According to r2SCAN+rVV10, monoclinic arsenic selenide (space group P2_1/c, #14) has a volumetric mass density of 4.91 g/cm3, an energy above the convex hull of competing phases of -34 meV per atom and a crystal binding energy relative to isolated atoms of 2.98 eV per atom. In the lab, it shows a density of 4.85 g/cm³ (monoclinic, single crystal, 293 K). In the lab, As2Se3 (phase not stated) shows a cohesive energy of 2.93 eV per atom (heats of formation).
According to DFT-PBEsol, Ge2K3Rh6Sb4 (space group I4/mmm, #139) has a computed bandgap of 0.00 eV.
At the r2SCAN+U level, CrLi4Mn3O8 (space group C2/m, #12) shows a computed bandgap of 1.70 eV.
At the r2SCAN+rVV10 level, CsSnI3 (space group Pnma) shows a computed smallest valence-to-conduction band separation at the same k-point of 0.81 eV.